vdW-DF-cx gives Sb2S in C2/m, No. 12 a net magnetization of 0.00 μB per atom.

r2SCAN predicts that CeHfNi2 in Amm2 has a net magnetization of 0.00 μB per atom.

r²SCAN+rVV10 gives HfCd intermetallic in P4/nmm, No. 129 a net magnetization of 0.00 μB per atom.

r2SCAN predicts that Ga2GeTe in I-42d, No. 122 has a net magnetization of 0.00 μB per atom.

r2SCAN gives Y4Ni3Pb4 intermetallic in R3, No. 146 a net magnetization of 0.00 μB per atom.

r2SCAN gives Ti3O in P-31c a net magnetization of 0.00 μB per atom.

r²SCAN+U gives Ba2GdCu3O6 in P4/mmm a net magnetization of 0.00 μB per atom.

r2SCAN gives zirconium titanium nitride (Zr5TiN6) in C2/m, No. 12 a net magnetization of 0.00 μB per atom.

r2SCAN predicts that zinc tin selenide (Zn2SnSe4) in I-4, No. 82 has a net magnetization of 0.00 μB per atom.

HSE06 gives CaCrO3 in Pnma a net magnetization of 0.00 μB per atom.

r²SCAN+U predicts that glaucochroite (MnCaSiO4) has a net magnetization of 0.00 μB per atom.

r²SCAN+U gives Li4Ni3O3F4 in I4/mmm a net magnetization of 0.00 μB per atom.

r²SCANh predicts that double perovskite ReCoBa2O6 has a net magnetization of 0.00 μB per atom.

HSE06+D3 gives GaInTeS2 in Cmc21, No. 36 a net magnetization of 0.00 μB per atom.

r2SCAN predicts that half-Heusler CaLiAs has a net magnetization of 0.00 μB per atom.

r2SCAN gives zirconium beryllium boride (ZrBeB) in P-6m2, No. 187 a net magnetization of 0.00 μB per atom.

r²SCAN+rVV10 gives beta-SnSe in Cmcm, No. 63 a net magnetization of 0.00 μB per atom.

r2SCAN predicts that aluminum ruthenium oxide (AlRu2O6) in P42/mnm, No. 136 has a net magnetization of 0.00 μB per atom.

r2SCAN gives lanthanum manganese phosphide (LaMn2P2) in I4/mmm, No. 139 a net magnetization of 0.00 μB per atom.

r2SCAN predicts that yttrium cobalt silicide (YCo2Si) in Pnma, No. 62 has a net magnetization of 0.00 μB per atom.

optB86b-vdW predicts that Ge2As2Te5 in P-3m1, No. 164 has a net magnetization of 0.00 μB per atom.

r2SCAN predicts that cesium tantalum chloride (Cs2TaCl6) in Fm-3m, No. 225 (remark: the magnetic order is undecided) has a net magnetization of 0.11 μB per atom.

HSE06 gives calcium vanadium oxide (CaV3O8) in C2/m, No. 12 (remark: the magnetic order is undecided) a net magnetization of 0.08 μB per atom.

r2SCAN gives beta-CuPd a net magnetization of 0.00 μB per atom.

r²SCAN+D4 predicts that C9H11O2N3S in Cc, No. 9 has a net magnetization of 0.00 μB per atom.

r2SCAN gives LaCuGa3 in I4mm a net magnetization of 0.00 μB per atom.

r2SCAN gives Mn2PrSi2B in P4/mmm, No. 123 (remark: 4f moments left out) a net magnetization of 0.88 μB per atom.

r²SCAN+rVV10 gives MgSb2Se4 in Cmc21, No. 36 a net magnetization of 0.00 μB per atom.

r2SCAN predicts that sodium ruthenium oxide (Na4RuO4) in I4/m, No. 87 (remark: the magnetic order is undecided) has a net magnetization of 0.00 μB per atom.

PBEsol predicts that niobium chromium carbide (Nb2Cr2C3) in P4/mmm, No. 123 has a net magnetization of 0.00 μB per atom.

r2SCAN gives manganese cobalt boride (MnCoB) in Fmmm, No. 69 a net magnetization of 0.63 μB per atom.

In experiments on NdMn2Ge2 (I4/mmm), the saturation moment per atom is 1.2 μB (ThCr2Si2 type, powder, 4.2 K, at 20 kOe, Faraday method). r2SCAN gives neodymium manganese germanide (NdMn2Ge2) in I4/mmm, No. 139 (remark: 4f moments left out) a net magnetization of 0.00 μB per atom.